Calculations on a gain peak (mostly the scissor of BH2 bonded to two Ge) in the infrared difference spectrum (after less before, reacting groups only, field normal to the surface, 20 cm-1 line width) of the step BH3(g) + H* → BH2* + H2(g) (at a surface Ge atom next to Ge) on Si(001)-2x1 with a chemisorbed H layer (cell area 2.4 nm²) with r2SCAN+rVV10 (remark: the product may have lower forms) yield a harmonic frequency of 1087 1/cm.